rev-vdW-DF2//r2SCAN+rVV10 predicts that H-passivated Ge(110), one H per top Ge, with 1.5 nm⁻² O added by adsorption (cell area 1.36 nm²) (remark: r2SCAN+rVV10 missed its lab check on level shifts) has a vacuum level offset between the modified and unmodified surfaces (modified minus unmodified), referenced to the bulk-like region of the slab of 0.26 eV.